HSE06+D3(BJ) run on S substituting for O near the interface of amorphous HfO2 on single-layer MoS2, 0.9 Å deep in the a-HfO2 layer measured from interface 2, bonded to 3 Hf (remark: one site in one model; one charge is only metastable; includes a wider rearrangement of the stack; not converged with the cell's size; an unsure charge correction; this method missed its lab check) finished: (+6/+4) charge transition level above the VBM of monolayer MoS2 = 2.15 eV, thermodynamic (+6/+4) charge-state transition level below the CB minimum of single-layer MoS2 = -0.03 eV, thermodynamic transition level ε(+6/+4) relative to the valence band maximum of amorphous HfO2 = 3.05 eV, E_CBM(a-HfO2) − ε(+6/+4) = 2.50 eV